Simulation summary

Within PET-OMat-S (machine-learned potential), CuMgO₂ (P3m1, no. 156) is found to have an atomic volume of 11.3 Å³ per atom.